First-principles data

We ran DFT-r2SCAN on the (110) surface of ZrPd2In (space group P4/mmm) (4.8 Å film) and found that its electron work function is 4.11 eV. We ran DFT-r2SCAN on substitutional Li on the Zr site in scheelite-type ZrSiO4 (sublattice concentration 1/8) and found that its ΔE_sub is 12.46 eV.